- Ni3Rh2Ir2 (space group C2/m): r²SCAN states at the Fermi level 1.10 per eV per atom